{"formula": "MoCl5 on 1 ML fcc-site H preadsorbed on Co(0001)", "case": "molecular adsorption, coverage 1.19 nm⁻²", "xc": "rev-vdW-DF2", "remark": "partly dissociated, with a bond stretched by over 18%", "length of the shortest adsorbate-to-surface Cl-Co bond [Å]": 2.46}